- Pb2FeBiO6 (Fm-3m), cell parameters taken from Ba2FeBiO6: LAK density of states within about 0.2 eV of the Fermi energy 0.135 states/eV per atom, degree of spin polarisation around EF 41.37 %, largest on-site spin moment 3.129 μ_B
- MgCuSTe (P4/mmm): DFT-PBEsol density of states within about 0.2 eV of the Fermi energy 0.425 states/eV per atom, average vF 5.153 10⁵ m/s
- Mo2Cr2C3 (C2/m): DFT (LDA) density of states within about 0.2 eV of the Fermi energy 0.687 states/eV per atom
- Ti3SbTe6 (R-3): v2-sregTM density of states within about 0.2 eV of the Fermi energy 0.792 states/eV per atom
- Cu4N (Pm-3m), cell parameters taken from Co4N: DFT-PBEsol density of states within about 0.2 eV of the Fermi energy 0.295 states/eV per atom, arithmetic mean of the Voigt and Reuss shear moduli 86.52 GPa, VRH Young's modulus 234.8 GPa, C12 171.4 GPa, C44 57.80 GPa, polycrystalline Poisson's ratio ν (Hill average) 0.357
- Nb3B2 (P4/mbm), [110] axis strained uniaxially by +3%: LAK density of states within about 0.2 eV of the Fermi energy 0.251 states/eV per atom
- Pu2Pd2In (P4/mbm): PBEsol+SOC (remark: not the ground state) density of states within about 0.2 eV of the Fermi energy 2.781 states/eV per atom, largest on-site spin moment 4.685 μ_B, highest atom-resolved orbital moment mL in absolute value 2.697 μ_B
- AlGeSb (P-3m1): r²SCAN+rVV10 density of states within about 0.2 eV of the Fermi energy 0.061 states/eV per atom
- AuInO2 (R-3m), cell parameters taken from AgInO2: DFT-PBEsol density of states within about 0.2 eV of the Fermi energy 0.185 states/eV per atom, average vF 2.069 10⁵ m/s
- TaNbCo2Al4 (P-4m2): OFR2 density of states within about 0.2 eV of the Fermi energy 0.558 states/eV per atom
- L12 Pt3Ga, sheared by +4.5% between the [110] and [001] axes: DFT-r2SCAN density of states within about 0.2 eV of the Fermi energy 0.629 states/eV per atom, average vF 3.671 10⁵ m/s, energy relative to the unstrained structure 9.797 meV per atom, τ_shear 4.619 GPa
- Ru4IrCo (P3m1), -2.4% uniaxial strain along [11-20]: DFT-r2SCAN density of states within about 0.2 eV of the Fermi energy 0.851 states/eV per atom, degree of spin polarisation around EF 1.09 %, largest on-site spin moment 1.830 μ_B